{"compound": "Zn2STe", "space_group": "P-4m2", "method": "GGA-PBE", "volume [Å³/atom]": 24.5}
{"compound": "ZrScRu2", "space_group": "P4/mmm", "method": "DFT-LDA", "volume [Å³/atom]": 16.0}
{"compound": "trigonal ordered Mg0.5Zn0.5O", "space_group": "P3m1, no. 156", "system": "+1.5% biaxial strain parallel to (0001)", "method": "rigid-ion Morse (force field)", "volume [Å³/atom]": 11.9}
{"compound": "cubic ordered Zr0.25Ti0.75N", "space_group": "Pm-3m, no. 221", "method": "PW91", "volume [Å³/atom]": 10.4}